Computed values

Task: estimate the GAM result for Hg₂Cd₃O₅ (No. 160).
Answer: theoretical band gap 0.00 eV

Task: estimate the LDA result for IrRhZnGa (No. 216).
Answer: density of states within about 0.2 eV of the Fermi level 0.242 states/eV per atom, mean Fermi velocity 9.169 10⁵ m/s, shear modulus (Hill average) 112.1 GPa, Young's modulus (Hill average) 292.6 GPa, elastic constant C11 362.6 GPa and elastic constant C12 194.7 GPa

Q: What does HLE17 give for Ba₂AgSbO₆ (No. 87) (+1.2% uniaxial strain along [001]) (remark: doubtful)?
A: The electron effective mass is 2.73 electron masses.

Q: What does PBEsol give for chromium disilicide (No. 70) (+2.25% shear strain between [010] and [100])?
A: The reflectance at 589 nm is 47.80 %, the refractive index at 589 nm is 4.028, the extinction coefficient at 589 nm is 2.363, the refractive index at 193 nm is 2.073 and the extinction coefficient at 193 nm is 3.969.
Experimentally, CrSi2 (P6222) has a refractive index of 5.697 (at 13776 nm, polycrystalline film).